DFT results

Calculations on layered hexagonal (held flat) GaN (clamped to the wurtzite phase's (0001) plane at -1% biaxial strain) with LDA (remark: not checked against measurements) yield an energy relative to the wurtzite film of 645.7 meV per formula unit.